Computed values

PET-MAD-S 1.6 (machine-learned potential) gives K2TlLi3I3Br3 (Cm) a highest Γ-point phonon frequency of the simulation cell of 233.1 cm⁻¹.